monoclinic Sc4GeO8 (space group C2/m, no. 12)
functional: DFT (r2SCAN)
formation energy from the elements: -3.29 eV atom⁻¹

CaZrPt2Sn (space group I-4m2)
functional: r²SCAN+SOC
formation energy from the elements: -0.93 eV atom⁻¹

M-type lutetium tantalate (space group C2/c, no. 15)
functional: hybrid DFT (HSE06)
formation energy from the elements: -3.35 eV atom⁻¹

CsNaMg2As2 (space group P4mm)
functional: DFT (r2SCAN)
formation energy from the elements: -0.78 eV atom⁻¹

HfTiSe3Te (space group P3m1)
functional: HSE06+D3(BJ)
formation energy from the elements: -1.23 eV atom⁻¹

orthorhombic TiMo2Sb (space group Ama2, no. 40)
functional: revTPSS
remark: doubtful: it includes the strain energy of another functional's geometry
formation energy from the elements: -0.31 eV atom⁻¹

YAlO3 (space group P63cm)
functional: DFT (PBEsol)
formation energy from the elements: -3.33 eV atom⁻¹
measured: YAlO3 (perovskite, Pnma): formation enthalpy = -1813.4 kJ/mol (298 K)

trigonal InGa3Al2N6 (space group P3m1, no. 156)
functional: DFT (r2SCAN)
formation energy from the elements: -0.82 eV atom⁻¹

hexagonal VRuSi (space group P63/mmc, no. 194)
functional: vdW-DF-cx
remark: doubtful: it includes the strain energy of another functional's geometry
formation energy from the elements: -0.50 eV atom⁻¹

Ti2BP (space group P63/mmc)
functional: revTPSS
formation energy from the elements: -0.89 eV atom⁻¹

trigonal HfTi3Si2C6 (space group P3m1, no. 156)
functional: hybrid DFT (HSE06)
remark: doubtful: it includes the strain energy of another functional's geometry
formation energy from the elements: -0.19 eV atom⁻¹

tetragonal VTi3C4 (space group I4/mmm, no. 139)
functional: DFT (PBEsol)
formation energy from the elements: -0.83 eV atom⁻¹

tetragonal CsLiCdTe2 (space group I-4m2, no. 119)
functional: LAK
formation energy from the elements: -1.03 eV atom⁻¹

monoclinic La2Hf2O7 (lanthanum hafnate) (space group C2/m, no. 12)
functional: OFR2
remark: doubtful: it includes the strain energy of another functional's geometry
formation energy from the elements: -3.55 eV atom⁻¹

cubic Ti3Te (space group Pm-3n, no. 223)
functional: DFT (LDA)
remark: doubtful: it includes the strain energy of another functional's geometry
formation energy from the elements: -0.41 eV atom⁻¹

tetragonal BaZn2Sb (space group P4mm, no. 99)
functional: hybrid DFT (HSE06)
formation energy from the elements: -0.29 eV atom⁻¹

tetragonal TiRh2Ge2 (space group I4/mmm, no. 139)
functional: r²SCAN+rVV10
remark: doubtful: it includes the strain energy of another functional's geometry
formation energy from the elements: -0.47 eV atom⁻¹

monoclinic Sr2AgAuBi2 (space group Cm, no. 8)
functional: hybrid DFT (HSE06)
remark: doubtful: it includes the strain energy of another functional's geometry
formation energy from the elements: -0.77 eV atom⁻¹

rhombohedral Ga4C3 (space group R-3m, no. 166)
functional: MACE-MPA-0 (machine-learned potential)
formation energy from the elements: 0.53 eV atom⁻¹

cubic SrAg5 (space group F-43m, no. 216)
functional: DFT (PBEsol)
formation energy from the elements: -0.14 eV atom⁻¹

orthorhombic CaHfO3 (calcium hafnate) (space group Cmcm, no. 63)
functional: DFT (r2SCAN)
remark: doubtful: two programs disagree under PBEsol
formation energy from the elements: -3.59 eV atom⁻¹
measured: CaHfO3 (Pnma): formation enthalpy = -433 kcal/mol (298 K)

monoclinic AlGa3P3As (space group Pm, no. 6)
functional: PET-OMAD-S (machine-learned potential)
formation energy from the elements: -0.41 eV atom⁻¹

V5Pb (space group Cmmm)
functional: optB86b-vdW
remark: doubtful: it includes the strain energy of another functional's geometry
formation energy from the elements: 0.16 eV atom⁻¹

tetragonal Ag2LaSi2 (space group P4/mmm, no. 123)
functional: LAK
formation energy from the elements: -0.31 eV atom⁻¹

CsSn2F5 (space group I4/mmm)
functional: r²SCAN+rVV10+SOC
formation energy from the elements: -2.58 eV atom⁻¹

monoclinic Na2LaBiTe4 (space group P2/m, no. 10)
functional: DFT (LDA)
formation energy from the elements: -0.93 eV atom⁻¹

tetragonal MgLaZnIn2 (space group I4mm, no. 107)
functional: r²SCAN+rVV10
formation energy from the elements: -0.43 eV atom⁻¹

NaAlPH (space group P63mc)
functional: AM05
formation energy from the elements: -0.44 eV atom⁻¹

orthorhombic Ti2CoN (space group Cmcm, no. 63)
functional: DFT (r2SCAN)
formation energy from the elements: -1.01 eV atom⁻¹

orthorhombic TaZr2TiN4 (space group Cmmm, no. 65)
functional: DFT (PBEsol)
formation energy from the elements: -1.67 eV atom⁻¹

monoclinic CsRb2InBr2Cl2 (space group P2/m, no. 10)
functional: DFT (PBEsol)
formation energy from the elements: -1.61 eV atom⁻¹

cubic Rh7Al (space group Fm-3m, no. 225)
functional: optB88-vdW
formation energy from the elements: -0.27 eV atom⁻¹